Computed values

With HSE, we obtain for aluminum-site scandium in α-Al2O3 (charge -1, spin 1/2, about C1 symmetry, nucleus: O with 3 Al at 1.81 to 1.95 Å and 1 Sc at 2.19 Å, 2.19 Å from the atom with the most spin, the 3rd highest in isotropic coupling's size of 3 such) a p-orbital spin population in the atom's PAW sphere of 0.003 electrons. With LAK on r2SCAN geometries, we obtain for an O atom (bonded to 3 Ga; 2.65 Å from the defect) at an O vacancy holding two H (charge 0; as two H on metals; the missing O was bonded to 3 Ga; nearest metals Ga at 1.6 Å, Ga at 2.0 Å, Ga at 2.1 Å, Ga at 3.0 Å and Ga at 3.6 Å) in Ga2O3 (amorphous) (remark: such values missed their lab check; a learned potential made the glass) a C_Q (e²qQ/h) of ¹⁷O of 5.64 MHz. With r2SCAN+rVV10, we obtain for HfO2:Gd (Pca2₁, 6.25% cation-site substitution, 1.56% of O sites vacant for charge balance) ((001) film at -2% biaxial strain, one quasi-random Hf30Gd2O63 cell, uniform polarization reversal with the polar and spacer layers swapping roles) a mean anion displacement between the two polarization states, relative to the cations of 0.568 angstrom and an average effective charge carried by an anion during switching of -2.02 e. With HSE06 ΔSCF on r2SCAN geometries, we obtain for a niobium–hydrogen defect pair (Nb_Mo–H_i) in molybdenite (MoS2) (#194) (2H polytype, at the measured lattice, charge 0, atom: S with 2 Mo at 2.41 Å and 1 Nb at 2.43 Å, 2.4 Å from the defect) (remark: such values missed their lab check, which had only other elements) a S 2p binding energy shift with respect to the pristine bulk of -0.31 eV. Calculations on *CHCCHC → *CCHCC + *H over Ir(100) with harmonic transition-state theory on rev-vdW-DF2 (remark: this method missed its lab check on barriers) yield a log10 k_fwd (s⁻¹) at 200 °C of 3.3, a log10 k_fwd (s⁻¹) at 300 °C of 5.0, a log10 k_fwd (s⁻¹) at 400 °C of 6.3 and a base-10 logarithm of the per-site reverse rate constant in s⁻¹ at 300 °C and unit coverages of 6.9. With r2SCAN ΔSCF on r2SCAN+rVV10 geometries, we obtain for an N atom (bonded to 2 C and Hf; one of 2 alike) of intact adsorbed Hf(NMe2)4 on bare β-Si3N4 (10-10) surface (coverage 0.76 per nm²) (remark: not checked against measurements; at best metastable, as a reacted form is lower; a bond of the surface opens) a N 1s binding energy shift relative to N bonded to 2 C and one Hf in gas-phase TDMAH of 1.56 eV, a N 1s core-level shift in the initial-state approximation, referenced to N bonded to 2 C and Hf in gas-phase Hf[N(CH3)2]4 of 2.59 eV and a final-state contribution to the N 1s binding energy shift relative to N bonded to 2 C and Hf in gas-phase Hf(NMe2)4 of -1.03 eV. With GGA-PBEsol, we obtain for vanadium at the coincidence-lattice interface of copper (111) with the nitrogen-terminated (111) face of TiN (one solute atom per 0.66 nm², matched at 4:3 surface cells, rotated by 30°, TiN strained by -2.4% and -2.4%) (remark: the same calculation in r2SCAN missed its lab check; an idealized interface, with no sites tried inside the TiN; the two sides sheared, so it depends on the coverage) a Rice-Wang ΔW_sep per solute, solute retained on the cleaved TiN surface (< 0 embrittling) of -1.56 eV. Calculations on thermal ALD of Pt on Pt(111) from Pt(MeCp)(CH3)3, then NH3, then H2 (doses: 10 Pa for 2 s then 100 Pa for 10 s then 100 Pa for 10 s, with 5 s purges) with a mean-field microkinetic model on r2SCAN+rVV10//rev-vdW-DF2 (worse than guessing on published processes) (remark: this model missed its lab check; the model has no sink for the precursor's carbon, so any that stays limits growth; self-limited growth) yield a net Pt atom uptake per ALD cycle at 300 °C of 0.44 atoms/nm² and a net Pt atom uptake per ALD cycle at 400 °C of 2.3 atoms/nm². Calculations on a shorted capacitor of tetragonal (P4mm) BaTiO3 (001) between Al(001) electrodes (17 cation planes thick, ending in BaO, fcc Al strained to fit the film, started as one domain, polarity named as it started) with r2SCAN+rVV10 (remark: not checked against measurements; the film split into two opposed domains, so its polarization and field are only means; an electrode reconstructed; sensitive to spin; carriers spilled into the film in r2SCAN+rVV10, so barriers and fields reflect a pinned band edge, not the interface; rough, as the potential in the film isn't linear) yield a D (mid-film) of 8.8 μC/cm2. With r2SCAN ΔSCF, we obtain for an O atom (neighbours Ga at 1.86 Å (which has 4 O), Ga at 1.90 Å (5 O), Ga at 1.99 Å (5 O)) in amorphous oxide of Ga and Zn in the atomic ratio 5:1 (defect-free, quenched sample 5) (remark: not checked against measurements; a learned potential made the glass) an O 1s core-level binding energy shift relative to the O average in the defect-free film of 0.25 eV. Calculations on Pt(CH2CHCH2)2* → Pt(CH2CHCH2)(CH2CHCH)* + H* on Si-terminated PtSi(011) (b < a < c) with 17.7 Pt nm⁻² preadsorbed (1.58 nm² cell) with harmonic transition-state theory on optB88-vdW//rev-vdW-DF2 (remark: the same calculation in rev-vdW-DF2 missed its lab check on clean surfaces' barriers; DFT didn't follow the whole path; may be too fast, as any rise to the separated fragments isn't counted) yield a log10 of the fraction of gas-phase collisions with the surface that lead to reaction at 300 °C of 0.0. With r²SCAN, we obtain for a Zn atom (bonded to 4 O; to 5 O without the defect; 2.01 Å from the defect) at an O vacancy with one H 2.4 Å away (charge -1; as H on metal; the missing O was bonded to 1 In and 3 Zn; the metals nearest to the vacant site are In at 1.7 Å, Zn at 1.8 Å, Zn at 2.0 Å, Zn at 2.3 Å and In at 3.3 Å) in amorphous oxide of In and Zn in the atomic ratio 1:3 (remark: not checked against measurements; a learned potential made the glass; it may ionize in a larger cell; metals trap two of the electrons, and in HSE06 such forms are almost never as stable as charge +1; without the cell's charged background, about 0.2 eV higher per unit of positive charge; with the core hole its sign may differ) a ΔEB(Zn 1s, initial state) with respect to the pristine-film Zn average of 0.21 eV and a defect-induced initial-state shift in the Zn 1s binding energy of the same atom of 0.57 eV. With r2SCAN ΔSCF on r2SCAN+rVV10 geometries, we obtain for a Cl atom (bonded to Ti of the surface) of reacted PCl3 (split into Cl2P (on Ti) and Cl (on Ti)) on clean (100)-oriented TiN surface (coverage 0.86 per nm²) (remark: its lab check passed, but had no case like this; other products may be lower) a BE(Cl 2p3/2) relative to the Fermi edge with single-line experimental calibration of 198.02 eV. Calculations on an aluminum–nitrogen defect pair (Al_Ge–N_O) in alpha-quartz GeO2 (#152) (charge 0, spin 1, about C1 symmetry, nucleus: O with 2 Ge at 1.75 Å, 3.18 Å from the atom with the most spin) with HSE yield a p-orbital spin population in the atom's PAW sphere of 0.007 electrons. With GGA-PBEsol, we obtain for Cr migration by the interstitial mechanism in rhombohedral LaAlO3 (R-3c) (path: the lowest for long-range travel, charge +2) (remark: not checked against measurements) an E_mig of 1.79 eV. Calculations on a Ga atom (bonded to 4 O and 1 H; to 5 O without the defect; 2.11 Å from the defect) at an O vacancy holding one H (charge +1; as H on metal; the missing O was bonded to 2 Ga and 1 Zn; nearest metals Ga at 1.7 Å, Ga at 2.2 Å, Zn at 2.7 Å, Ga at 2.9 Å and Ga at 3.5 Å) in amorphous indium gallium zinc oxide with an atomic ratio of In:Ga:Zn = 1:4:1 with LAK on r2SCAN geometries (remark: such values missed their lab check; a learned potential made the glass) yield a ⁷¹Ga quadrupolar coupling constant C_Q of -34.7 MHz.